Simulation summary

| compound | case | theory | remark | result |
|---|---|---|---|---|
| α-quartz SiO2(0001) with 9.7 geminal silanols per nm² | etch step (*O)2Si(OH)2 + HBr(g) → (*O)2SiBr(OH) + H2O(g) (HBr replacing OH), 1.44 nm² cell | rev-vdW-DF2//r²SCAN+rVV10 | not checked against measurements | pre-reaction adsorption energy, negative for a bound state -0.21 eV; reaction energy at infinite separation of both reactants and products 0.56 eV; ΔE_rxn (separated reactants → adsorbed products, before desorption) 0.37 eV; product desorption energy 0.18 eV |
| clean Si(001)-2×1 with its top two layers of Ge | reaction BH3(g) → BH2* + H* (dissociative adsorption) at the two atoms of one dimer (bare Ge and bare Ge), 2.36 nm² supercell | r²SCAN+rVV10 | not checked against measurements | adsorption energy prior to reaction, negative for binding -1.43 eV; E(product) − E(separated reactants) -1.47 eV |